Q: What does r2SCAN+rVV10 give for wurtzite AlN with 12.5% In and 12.5% Y on the cation sublattice (stress-free, one quasi-random Al36In6Y6N48 cell)?
A: The crystal density is 4.230 g/cc, the effective polar phonon frequency perpendicular to c is 587 cm⁻¹ and the ω_eff,∥ of the polar phonons (∥ c) is 515 cm⁻¹.

Task: estimate the ωB97M-V//r2SCAN+rVV10 result for bis(cyclopentadienyl)ruthenium adsorbed on a full inhibitor layer of bis(dimethylamino)dimethylsilane (bound by SiMe2(NMe2)2 + H* → SiC4H12N* + C2H7N; 0.7 per nm²) on methylated a-SiO2 (SiOCH model) with 2.8 Si-CH3 and 1.4 OH per nm² (1.45 nm² cell) (remark: not checked against measurements; one patch of a glass that a learned potential made; the slab may have a lower form).
Answer: E_ads of the molecule (negative = bound) -0.70 eV

Task: estimate the B2GP-PLYP-D3(BJ)//ωB97X-D3(BJ) result for the gas-phase dissociation ZnH(hmds) → ZnH + hmds (hmds: bis(trimethylsilyl)amido) (remark: not checked against measurements).
Answer: 0 K bond dissociation energy 4.17 eV

Q: What does PW6B95-D3(BJ)//ωB97X-D3(BJ) give for the reaction of Al(CH3)2Cl with CH3OH to form Al(CH3O)(CH3)2 and HCl in the gas phase?
A: The reaction enthalpy ΔHr (298 K) is 29.8 kJ mol⁻¹.

Task: estimate the B3LYP-D4/C-PCM with no outer waters result for [Cd(NH2OH)(H2O)5]2+ (solvent: water) (octahedral, singlet, ligand bound by 1 amine N, protonated at O on N; ligand, in any protonation state: hydroxylamine).
Answer: oxygen–hydrogen bond length for the most positive hydrogen 0.971 angstrom, zero-point vibrational energy 426.3 kJ mol⁻¹ and Cd coordination number 6

Task: estimate the r2SCAN+rVV10//rev-vdW-DF2 result for HF adsorbed on the silicon-terminated (021) face of the C49 polymorph of TiSi2 (a axis shortest, b axis longest) (remark: the same calculation in rev-vdW-DF2 missed its lab check on binding energies).
Answer: adsorption Gibbs free energy ΔG_ads(T, p) at T = 200 °C and p = 10 Pa, harmonic approximation 0.68 eV, adsorption Gibbs free energy ΔG_ads(T, p) at T = 300 °C and p = 10 Pa, harmonic approximation 0.87 eV and adsorption Gibbs free energy ΔG_ads(T, p) at T = 400 °C and p = 10 Pa, harmonic approximation 1.06 eV

Q: What does r2SCAN with semicore states give for an O atom (bonded to 2 In and 2 Zn at 1.96 to 2.18 Å) in amorphous In-Ga-Zn oxide (In:Ga:Zn = 5:1:3) (defect-free, quenched sample 2) (remark: such values missed their lab check; a learned potential made the glass; the sign means little, as η is near 1)?
A: The C_Q(¹⁷O) is 1.83 MHz.

Q: What does r²SCAN give for silicon impurity at the CSL Σ3 (112)[1-10] symmetric tilt boundary in face-centred cubic rhodium (substituting on the most compressed Rh site, one solute atom per 0.71 nm²) (remark: this method missed its lab check)?
A: The energy of the segregated solute minus that of the solute on a substitutional site in bulk Rh is 0.04 eV.

Q: What does ωB97X-D3(BJ) give for the post-reaction complex for the gas-phase ligand metathesis SnCl4 + Al(CH3)3 → Sn(CH3)Cl3 + Al(CH3)2Cl (singlet)?
A: The r_Al–Cl (bond formed during the reaction) is 2.20 angstrom and the Mayer bond index of the Al-Cl bond that the reaction creates is 0.82.

Q: What does ωB97X-D3(BJ) give for gaseous RuH(PF3)2⁻ (singlet, anion of: hydridobis(trifluorophosphine)ruthenium)?
A: The ruthenium–hydrogen distance is 1.566 angstrom, the Ru–P distance (center to ligand) is 2.092 angstrom, the ∠H–Ru–P is 84 deg and the bond angle ∠(P–Ru–P) is 117 deg.

Q: What does r²SCAN give for t-phase HfO2 (P42/nmc) with 6.25% Al (cation-site basis) and 1.56% compensating O vacancies (O-site basis) (clamped to the polar phase's (001) plane at -3% biaxial strain, in its own lowest orientation, one quasi-random Hf30Al2O63 cell) (remark: the same calculation in r2SCAN+rVV10 missed its lab check; the tetragonal cell is distorted, and is tetragonal only on average)?
A: The energy relative to the polar orthorhombic Pca2_1 film is -3.8 meV per formula unit.

Task: estimate the harmonic transition-state theory on RPBE//rev-vdW-DF2 result for the surface reaction TaI(ads) → Ta(ads) + I(ads) on Si-terminated TaSi2(10-12) (remark: the surface itself rearranges).
Answer: log10 of the forward rate coefficient in s⁻¹ at 200 °C -7.2, log10 of the forward rate coefficient in s⁻¹ at 300 °C -3.8, log10 of the forward rate coefficient in s⁻¹ at 400 °C -1.4 and log10(k_rev/s⁻¹) at 300 °C, per site at unit coverages 8.5

Q: What does RPBE//rev-vdW-DF2 give for the reaction BN* → B* + N* on Si-terminated CoSi2(111) (remark: not checked against measurements; the surface itself rearranges)?
A: The ΔrE for separately adsorbed species is 1.50 eV.

Task: estimate the RPBE//r2SCAN+rVV10 result for the reaction 1/2 Cl2(g) → Cl(surface) on clean AlN(10-10) surface after uptake of 6.5 Cl atoms/nm² (0.93 nm² cell) (remark: not checked against measurements; a rebuilt layer, which a real surface needn't reach).
Answer: coverage-averaged reaction energy, 0 → this coverage -1.89 eV and ΔEr averaged over the coverage interval starting at 4.3 nm⁻² and ending at this coverage -2.43 eV

Q: What does HSE06 ΔSCF give for an O atom (bonded to 1 Si at 1.68 Å and 2 Hf at 2.20 to 2.23 Å; 4.1 Å from the defect's centre; at the interface) at an O vacancy with added 2 H (charge +4; 0.9 Å into the amorphous SiO2 from the interface) in a stack of amorphous SiO2 with a monoclinic HfO2(001) overlayer (remark: atoms' shifts narrowly missed their lab check; one small model of the interface; includes a wider rearrangement of the stack; atoms move off their sites; the passivant doesn't stay bonded at the defect; the defect has rebonded away from its first site)?
A: The EB(O 1s, with defect) − EB(O 1s, same atom without defect) is 3.25 eV.

Task: estimate the r2SCAN+rVV10 with HSE06 band edges result for an Y dopant on a Mo site in 2H-MoSe2 (remark: a charge may not be stable; this method missed its lab check).
Answer: minimum stable charge state -3 e

Q: What does HSE06 give for a Mg dopant on a Ti site in tetragonal SrTiO3 (charge -1, spin 1/2, about C1 symmetry, nucleus: Sr with 12 O at 2.61 to 2.92 Å, 2.61 Å from the atom with the most spin) (remark: this charge is never the stable one; some of the distortion may be the host's own; the isotropic part lacks core polarization)?
A: The smallest-magnitude principal value of the ⁸⁷Sr hyperfine tensor is 4.24 MHz, the ⁸⁷Sr A-tensor principal component (second largest in magnitude) is 5.00 MHz and the strontium-87 hyperfine tensor eigenvalue with the largest absolute value is 5.48 MHz.

Q: What does r2SCAN+rVV10 give for an unsupported 6-cation-layer slab model of the brookite TiO2 (100) surface (indexed on a 9.2 × 5.4 × 5.1 Å cell, at -2% biaxial strain, bare) (remark: not checked against measurements)?
A: The average bond distance in metal layer 1 counting inward from the surface (mean of top and bottom) is 1.851 angstrom, the average bond distance in metal layer 2 counting inward from the surface (mean of top and bottom) is 1.931 angstrom and the average bond distance in metal layer 3 counting inward from the surface (mean of top and bottom) is 1.934 angstrom.

Task: estimate the scalar-relativistic CCSD(T) result for a pair of neutral Sr and Bi atoms in vacuum (lowest electronic state found, head-on collision, by centre-of-mass energy) (remark: not checked against measurements; lacks spin-orbit coupling, which matters here).
Answer: distance of closest approach at 3 eV 2.263 angstrom, distance of closest approach at 10 eV 1.938 angstrom, distance of closest approach at 30 eV 1.622 angstrom and distance of closest approach at 100 eV 1.283 angstrom

Q: What does GGA-PBEsol give for Al0.75Sc0.25N (wurtzite), Y content 4.17% of cation sites (stress-free, one quasi-random Al34Sc12Y2N48 cell, uniform polarization reversal through the layered hexagonal structure) (remark: not checked against measurements)?
A: The activation barrier for ferroelectric switching is 93.6 meV per formula unit and the energy offset of the reversed-polarization state from the starting state, without dopant migration is 6.5 meV per formula unit.

Q: What does GGA-PBEsol give for a Mo-site vacancy in tetragonal MoSi2 (remark: not checked against measurements)?
A: The relaxation volume ΔV_rel is -3.0 Å^3, the formation energy sensitivity to equibiaxial tensile strain in the (001) plane, ∂E_form/∂ε is 101 meV/% and the dE_f/dε (uniaxial stress ∥ [100], tensile ε > 0) is 37 meV/%.

Task: estimate the r2SCAN+rVV10//rev-vdW-DF2 result for the SiH3Cl/Mo(111) adsorption system (remark: the same calculation in rev-vdW-DF2 missed its lab check; some starts fell apart, so it may be short-lived).
Answer: adsorption energy E_ads (negative = bound) -2.17 eV and E_form (ref. SiH4(g), HCl(g), H2(g)) -2.96 eV

Q: What does r2SCAN+rVV10 give for the clean RuAl(110) surface after uptake of 8.0 S atoms/nm² (1.00 nm² cell) (remark: r2SCAN+rVV10's magnetism here may be an artefact)?
A: The mean Bader charge before modification of surface Al bonded to 1 S of the added atoms is 1.72 e, the mean Bader charge of surface Al bonded to 1 added S, after modification is 2.14 e, the mean interatomic distance, prior to modification, along the Al–Ru back bonds that stay intact, for surface Al binding 1 added S is 2.574 angstrom and the dbb(Al–Ru), mean over intact back bonds, after modification, surface Al bonded to 1 added S is 2.559 angstrom.

Q: What does ωB97M-V/SMD//B3LYP-D4 give for aqueous-phase scission of the silicon–oxygen bond in SiF3-OSi(OH)F2 (a molecular model for SiO2) by the F⁻ ion (3 further explicit waters, etchant at 1 mol/L, associative path) (remark: this method missed its lab check)?
A: The ΔE_elec of the product complex vs. separated reactants is -127.5 kJ mol⁻¹.

Task: estimate the r2SCAN ΔSCF result for an O atom (bonded to 2 Si at 1.61 to 1.62 Å with an angle of 146°; 2.5 Å from the defect's centre; 3.5 Å into the amorphous SiO2 from the electrode's outer plane) at F on O's site (2.4 Å into the amorphous SiO2 from the electrode's outer plane) in a stack of amorphous SiO2 capacitor with Ru(0001) electrodes and 1.1 excess O atoms per nm² (remark: atoms' shifts narrowly missed their lab check; one small model of the interface; the shift's zero is unsure by a few tenths of an eV).
Answer: O 1s core-level shift relative to the mean binding energy 3 to 5.5 Å from the metal in defect-free amorphous SiO2 0.54 eV

Q: What does r2SCAN+rVV10 give for the reaction Si-O + HF → Si-F + H-O of one molecule with one Si-O bond in a-SiOₓ (x = 1.5, Si44O66 model) (at one 1.65 Å bond picked for a low transition state, with the attacked Si bonded to 3 O and 1 Si, and the leaving O to 2 Si at an angle of 136° to the bond) (remark: the glass is a bond-switching model; the highest of 2 saddles)?
A: The change in zero-point energy from the isolated gas molecule and empty glass to the transition state is 0.04 eV.

Q: What does RPBE ΔSCF on r2SCAN+rVV10 geometries give for an I atom (bonded to H, and to Ir of the surface; donating an H bond to O) of intact adsorbed HI on Ir(111)-(2×2) with 0.25 ML of O in fcc sites (coverage 0.98 per nm²) (remark: its lab check passed, but had no case like this; at best metastable, as a reacted form is lower)?
A: The I 3d5/2 binding energy (referenced to the Fermi level, calibrated to one measured line) is 620.65 eV.

Q: What does r2SCAN+rVV10 give for a perovskite (CaTiO3)_8 cell with La occupying 2 of the Ca positions and 1 more left vacant (lowest arrangement found, stress-free, space group Pmm2, pseudocubic axes a ≤ b ≤ c) (remark: not checked against measurements)?
A: The unit-cell edge length a is 3.820 angstrom, the lattice constant b is 3.829 angstrom, the c lattice parameter is 3.870 angstrom and the formula-unit volume is 56.62 Å^3.

Task: estimate the harmonic transition-state theory on r2SCAN+rVV10//rev-vdW-DF2 result for the reaction N2H4* + Cl* → NH2NH* + HCl* on Ru(0001) precovered with 6.9 Cl per nm² (1.02 nm² cell) (remark: the same calculation in rev-vdW-DF2 missed its lab check on clean surfaces' barriers; an adsorbed state may be short-lived; the barrier may be too high, as the path starts above the reactants' lowest state).
Answer: log10(k_rev/s⁻¹) at 300 °C, per site at unit coverages 10.0

Q: What does ωB97M-V//ωB97X-D3(BJ) give for the gas-phase abstraction Ru(PhEt)(chd) + CH3 → Ru(cyclo[C(CH2CH2)CHCHCHCHCH])(chd) + CH4 (PhEt: ethylbenzene, chd: 1,3-cyclohexadiene) (remark: this method missed its lab check on transition metals' reaction enthalpies)?
A: The reaction enthalpy ΔHr (298 K) is -16.5 kJ mol⁻¹, the reaction free energy ΔG at 100 °C and 1 bar is -15.1 kJ mol⁻¹, the reaction free energy ΔG at 200 °C and 1 bar is -15.0 kJ mol⁻¹, the reaction free energy ΔG at 300 °C and 1 bar is -14.9 kJ mol⁻¹ and the reaction free energy ΔG at 400 °C and 1 bar is -14.9 kJ mol⁻¹.

Task: estimate the PBEsol on r2SCAN+rVV10 geometries result for rutile TiO2 with 4 Al for Ti and 4 Sb for Ti in 8 formula units (lowest arrangement found, stress-free, space group P-421m, the ideal rutile cell's axes a ≤ b) (remark: this method missed its lab check).
Answer: electronic dielectric constant along a 4.01, optical dielectric constant along the b axis 4.01 and ε∞ along c 4.26

Q: What does ωB97M-V//ωB97X-D3(BJ) give for gas-phase fragmentation of the RuH2F⁻ anion to RuH2⁻ and atomic fluorine (remark: not checked against measurements)?
A: The dissociation energy D_0 is 5.21 eV.